Calculated properties

r2SCAN predicts that HfTa4C3N (space group Cm) (+0.5% uniaxial strain along [100]) has a density of states within about 0.2 eV of the Fermi energy of 0.414 states/eV per atom, an E_strain of 0.355 meV atom⁻¹ and a tension-positive uniaxial stress of 1.830 GPa. SCAN predicts that Sc5As4Se (space group Immm, no. 71) has a density of states within about 0.2 eV of the Fermi energy of 0.198 states/eV per atom. r2SCAN+rVV10 gives Hf5MnRh4 (space group P4/mmm, no. 123) (remark: doubtful) a density of states within about 0.2 eV of the Fermi energy of 0.719 states/eV per atom. LDA gives NiAuCo3In (space group P-6m2) a density of states within about 0.2 eV of the Fermi energy of 1.443 states/eV per atom, a near-EF spin polarization of -68.38 % and a largest local spin magnetic moment μ_spin of 1.576 μ_B. r2SCAN gives HfRh5 (space group Cmmm) (at 2 GPa) a density of states within about 0.2 eV of the Fermi energy of 1.050 states/eV per atom. vdW-DF-C09 predicts that Co4NiAl5 (space group P4/mmm, no. 123) has a density of states within about 0.2 eV of the Fermi energy of 0.514 states/eV per atom. r2SCAN gives Ta4Ti5 (space group I4/mmm) a density of states within about 0.2 eV of the Fermi energy of 1.803 states/eV per atom. optB88-vdW gives LiUFe4As4 (space group Cmmm) a density of states within about 0.2 eV of the Fermi energy of 1.003 states/eV per atom and a largest local spin magnetic moment μ_spin of 0.075 μ_B. v2-sregTM gives HfSn2 (space group Cmcm) (remark: doubtful) a density of states within about 0.2 eV of the Fermi energy of 0.352 states/eV per atom. LAK predicts that Ta5Cr4 (space group I4/mmm) (-1% biaxial strain in the (110) plane) has a density of states within about 0.2 eV of the Fermi energy of 0.788 states/eV per atom. r2SCAN+SOC gives UAs (space group Fm-3m) a density of states within about 0.2 eV of the Fermi energy of 1.701 states/eV per atom, a largest local spin magnetic moment μ_spin of 2.141 μ_B and a largest absolute orbital contribution to an atom's magnetic moment of 1.606 μ_B. In the lab, it shows an ordered moment of 1.93 μB (rock-salt, for U, antiferromagnetic phase between 66 and 128 K, neutron diffraction). rev-vdW-DF2+SOC predicts that YCo (space group P63/mmc) has a density of states within about 0.2 eV of the Fermi energy of 0.681 states/eV per atom, a largest local spin magnetic moment μ_spin of 0.784 μ_B and a largest absolute orbital contribution to an atom's magnetic moment of 0.025 μ_B. mBEEF predicts that MgSc2SnO (space group P4/mmm) has a density of states within about 0.2 eV of the Fermi energy of 0.580 states/eV per atom. LDA predicts that HfCr2N (space group Cmmm, no. 65) has a density of states within about 0.2 eV of the Fermi energy of 0.968 states/eV per atom and an average electron speed at the Fermi level of 2.190 10⁵ m/s. PBEsol gives CoPtNi (space group P3m1, no. 156) a density of states within about 0.2 eV of the Fermi energy of 1.172 states/eV per atom, an average electron speed at the Fermi level of 3.262 10⁵ m/s, a near-EF spin polarization of -70.47 % and a largest local spin magnetic moment μ_spin of 1.819 μ_B. BEEF-vdW gives Au4Ga3Sb (space group I4/mmm, no. 139) a density of states within about 0.2 eV of the Fermi energy of 0.407 states/eV per atom. HSE06 gives MoCu8 (space group I4/mmm, no. 139) a density of states within about 0.2 eV of the Fermi energy of 0.349 states/eV per atom. MVS predicts that D022 vanadium trialuminide (+2% biaxial strain in the (110) plane) has a density of states within about 0.2 eV of the Fermi energy of 0.240 states/eV per atom and an average electron speed at the Fermi level of 2.215 10⁵ m/s. r2SCAN gives VIrCoNi (space group Pmmm, no. 47) (remark: doubtful) a density of states within about 0.2 eV of the Fermi energy of 0.525 states/eV per atom, an average electron speed at the Fermi level of 3.570 10⁵ m/s, a near-EF spin polarization of -58.78 %, a largest local spin magnetic moment μ_spin of 1.491 μ_B and a local orbital moment on the most magnetic species of 0.071 μ_B. PBEsol predicts that CoN (space group F-43m) has a density of states within about 0.2 eV of the Fermi energy of 0.719 states/eV per atom and an average electron speed at the Fermi level of 4.985 10⁵ m/s. PBEsol gives BaMgIn3 (space group I-4m2, no. 119) a density of states within about 0.2 eV of the Fermi energy of 0.322 states/eV per atom. SCAN+rVV10 gives Ba2IrZnSe6 (space group Fm-3m, no. 225) a density of states within about 0.2 eV of the Fermi energy of 1.422 states/eV per atom. r2SCAN+rVV10 gives Mn2CoS2O4 (space group Cm, no. 8) (-0.8% uniaxial strain along [010]) a density of states within about 0.2 eV of the Fermi energy of 0.262 states/eV per atom, a near-EF spin polarization of -43.88 %, a largest local spin magnetic moment μ_spin of 2.725 μ_B, an E_strain of 0.448 meV atom⁻¹ and a tension-positive uniaxial stress of -1.565 GPa. HSE12s gives BaZn2Bi2 (space group P-3m1) a density of states within about 0.2 eV of the Fermi energy of 0.041 states/eV per atom. LDA gives Ca2IrAlO6 (space group C2/m, no. 12) (remark: doubtful: the cells may be in different spin or electronic states, so their differences needn't come from the stated change) a density of states within about 0.2 eV of the Fermi energy of 0.633 states/eV per atom. r2SCAN predicts that La2Au6Al (space group P-3m1, no. 164) has a density of states within about 0.2 eV of the Fermi energy of 0.410 states/eV per atom. GAM predicts that Nb5W4Co (space group P4/mmm, no. 123) (+1.5% biaxial strain in the (100) plane) (remark: not the ground state; doubtful) has a density of states within about 0.2 eV of the Fermi energy of 0.817 states/eV per atom. PBEsol predicts that MgPd5Cd2 (space group I4/mmm, no. 139) has a density of states within about 0.2 eV of the Fermi energy of 0.215 states/eV per atom, a G_Hill of 45.77 GPa, a VRH-averaged elastic modulus E of 124.2 GPa, an elastic constant C11 of 212.4 GPa, an elastic constant C12 of 80.58 GPa and an elastic constant C13 of 138.3 GPa. r2SCAN gives U2AsN2 (space group P-3m1, no. 164) a density of states within about 0.2 eV of the Fermi energy of 0.593 states/eV per atom, a near-EF spin polarization of 99.99 %, a G_Hill of 80.30 GPa, a VRH-averaged elastic modulus E of 200.6 GPa, an elastic constant C11 of 231.6 GPa and an elastic constant C12 of 89.17 GPa. r2SCAN gives Nb5MoCo4 (space group P4/mmm, no. 123) (-0.5% biaxial strain in the (001) plane) a density of states within about 0.2 eV of the Fermi energy of 1.082 states/eV per atom, an E_strain of 1.086 meV atom⁻¹ and a direction-averaged in-plane stress σip (positive for tension) of -1.900 GPa. vdW-DF3-opt2 predicts that Ge2S2SeTe (space group Pm, no. 6) has a density of states within about 0.2 eV of the Fermi energy of 0.286 states/eV per atom. r2SCAN+D3(BJ) gives Zr3S3Se2Te (space group P3m1, no. 156) (+1.6% biaxial strain in the (0001) plane) a density of states within about 0.2 eV of the Fermi energy of 0.201 states/eV per atom, an E_strain of 4.660 meV atom⁻¹ and a direction-averaged in-plane stress σip (positive for tension) of 2.011 GPa.